An O atom (bonded to 3 In; 3.94 Å from the defect) at an O vacancy (charge +2; the missing O was bonded to 1 In and 2 Zn; nearest metals Zn at 2.2 Å, In at 2.4 Å, Zn at 3.0 Å, Ga at 3.1 Å and Ga at 3.2 Å) in reduced-density amorphous InGaZnO4 (ρ = 5.24 g cm⁻³) was studied in DFT (r2SCAN) (remark: such values missed their lab check; a learned potential made the glass), where its ¹⁷O C_Q equals 5.06 MHz and its electric field gradient asymmetry parameter equals 0.54.
Within ωB97M-V//ωB97X-D3(BJ), the gas-phase dissociative ionization e⁻ + MoO2Cl2(AsH3) → MoOCl2(AsH3)⁺ + O + 2 e⁻ (remark: not checked against measurements) is found to have a thermochemical reaction threshold ΔE(0 K) of 12.84 eV.
Within optB88-vdW//rev-vdW-DF2, an adlayer of NO on Al/Sc-terminated Al3Sc(111) (1.16 nm² cell) (remark: not checked against measurements; at best metastable in rev-vdW-DF2) is found to have a mean adsorption energy per adsorbate at 6.9 per nm² (negative values mean binding) of -2.91 eV.
Within HISS, H interstitial near the amorphous ZrO2/amorphous Al2O3 interface (within amorphous Al2O3, 2.7 Å off interface 1, attached to 1 O in charge state q = +1, to 1 Al in charge state q = -1) (remark: one site in one model; one charge is only metastable; the same calculation in HSE06 missed its lab check) is found to have an ε(+1/0) − E_VBM, a-ZrO2 of 6.55 eV.